DFT results

Crystal  Space group  System  lab value  Theory  E$_{vac}$ − E$_{F}$ [eV]
PdPt  -  (101)-oriented slab, approximately 11 Å thick, {111} in cubic notation  -  RPBE  5.2
rock salt tantalum(IV) carbide  Fm$\bar{3}$m  (110)-oriented surface, 4.7 Å thick film  TaC (Fm-3m): work function 3.8 eV  r2SCAN meta-GGA  4.1